Calculations on antimony incorporated on the nitrogen sublattice in AlN (net magnetization 2 μB (q = +2), 1 μB (q = +1)) with HSE (remark: the spin is unsure) yield a mass-weighted displacement ΔQ between the charge states (+2/+1) of 1.32 amu^½ Å and a largest displacement of an atom between the charge states (+2/+1) of 0.09 Å.
Calculations on technetium incorporated on the zirconium sublattice in baddeleyite (ZrO2) (net magnetization 0 μB (q = +3), 1 μB (q = +2)) with r²SCAN yield a mass-weighted displacement ΔQ between the charge states (+3/+2) of 1.63 amu^½ Å and a largest displacement of an atom between the charge states (+3/+2) of 0.13 Å.
Calculations on a substitutional antimony atom complexed with a fluorine interstitial in Si (net magnetization 0 μB (q = +2), 1 μB (q = +1)) with HSE (remark: one charge is never the lowest (negative U); the pair isn't bound at some charges) yield a mass-weighted displacement ΔQ between the charge states (+2/+1) of 1.88 amu^½ Å and a largest displacement of an atom between the charge states (+2/+1) of 0.26 Å.
With HSE, we obtain for Ga on Al's site next to a vacancy of O in α-Al2O3 in R-3c (net spin 0 μB at charge +2 and 1 μB at charge +1, in a metastable form at charge +1) (remark: one charge is never the lowest (negative U)) a mass-weighted displacement ΔQ between the charge states (+2/+1) of 1.96 amu^½ Å and a largest displacement of an atom between the charge states (+2/+1) of 0.17 Å.
Calculations on scandium incorporated on the hafnium sublattice complexed with a copper interstitial in monoclinic HfO2 (total spin moment of 0 μB in the 0 charge state and 1 μB in the -1 charge state, with a metastable structure in the 0 charge state) with HISS (remark: one charge is never the lowest (negative U)) yield a mass-weighted displacement ΔQ between the charge states (0/-1) of 3.16 amu^½ Å and a largest displacement of an atom between the charge states (0/-1) of 0.19 Å.
Calculations on B on Si's site next to Si on N's site in β-Si3N4 in P63/m (on the N site with 3 Si neighbours at a mean 1.73 Å, net spin 1 μB at charge +1 and 0 μB at charge 0) with HSE (remark: the same atoms are lower as another defect) yield a mass-weighted displacement ΔQ between the charge states (+1/0) of 1.08 amu^½ Å and a largest displacement of an atom between the charge states (+1/0) of 0.18 Å.